monoclinic W5Mo7 (space group P2/m), (001) biaxial strain, ε∥ = +2%, ε⊥ = 0 by EAM (force field) -> elastic strain energy 25.45 meV atom⁻¹, average in-plane stress (tensile positive) 12.35 GPa
rhombohedral CaSiF6 (space group R-3), uniaxial ε_[0001] = +2%, ε⊥ = 0 by DFT-PBEsol (remark: doubtful: the pseudopotential, basis or grid may have caused an error) -> elastic strain energy 0.149 meV atom⁻¹
monoclinic Y6N5F (space group C2/m), biaxially strained by +1% in the (001) plane by PET-MAD-S 1.6 (machine-learned potential) -> elastic strain energy 3.112 meV atom⁻¹, average in-plane stress (tensile positive) 3.205 GPa
D022 VPt3 (space group I4/mmm), -3% uniaxial strain along [001] by SevenNet-0 (machine-learned potential) -> elastic strain energy 4.750 meV atom⁻¹, uniaxial stress (tension positive) -3.209 GPa
orthorhombic Li3NbS2Se2 (space group Cmm2), biaxially strained by -1.6% in the (100) plane by DFT-PBEsol -> elastic strain energy 1.124 meV atom⁻¹, average in-plane stress (tensile positive) -0.331 GPa
orthorhombic TaVGe (space group Imma), -0.8% axial strain in the [100] direction by PET-OMat-S (machine-learned potential) -> elastic strain energy 0.554 meV atom⁻¹, uniaxial stress (tension positive) -1.392 GPa
cubic NbPtCu4 (space group F-43m), biaxially strained by +3.6% in the (001) plane by PET-MAD-S 1.6 (machine-learned potential) -> elastic strain energy 30.31 meV atom⁻¹, average in-plane stress (tensile positive) 10.21 GPa
TiPt2Al (space group P4/mmm), -3% biaxial strain in the (001) plane by PET-MAD-S 1.6 (machine-learned potential) -> elastic strain energy 25.54 meV atom⁻¹, average in-plane stress (tensile positive) -9.514 GPa
stannite Cu2CdGeSe4 (space group I-42m), -4.5% biaxial strain in the (100) plane, other dimensions held by SOGGA -> elastic strain energy 46.21 meV atom⁻¹, average in-plane stress (tensile positive) -7.940 GPa
GaIn5As3Sb3 (space group Pmm2), +2.4% uniaxial strain along [100] by N12 -> elastic strain energy 3.506 meV atom⁻¹, uniaxial stress (tension positive) 1.488 GPa
monoclinic Li4SiGeS6 (space group Cm), biaxially strained by +3% in the (001) plane by SOGGA -> elastic strain energy 6.894 meV atom⁻¹, average in-plane stress (tensile positive) 1.964 GPa
ZrTe5 (space group Cmcm), +0.75% uniaxial strain along [001] by SCAN+rVV10 -> elastic strain energy 0.398 meV atom⁻¹, uniaxial stress (tension positive) 0.535 GPa
tetragonal TiIr, uniaxial ε_[001] = -2.4%, ε⊥ = 0 by vdW-DF-cx (remark: doubtful) -> elastic strain energy 10.53 meV atom⁻¹
hexagonal CoNi2InSb (space group P-6m2), -0.75% axial strain in the [1-100] direction by MACE-MPA-0 (machine-learned potential) -> elastic strain energy 0.351 meV atom⁻¹, uniaxial stress (tension positive) -0.972 GPa
orthorhombic HfTe5 (space group Cmcm), -3% axial strain in the [100] direction by PET-MAD-S 1.6+D3(BJ) (machine-learned potential) -> elastic strain energy 5.971 meV atom⁻¹, uniaxial stress (tension positive) -1.959 GPa
scheelite-type BaWO4 (space group I41/a), -3.6% uniaxial strain along [001], other dimensions held by DFT (r2SCAN) -> elastic strain energy 6.868 meV atom⁻¹, uniaxial stress (tension positive) -3.289 GPa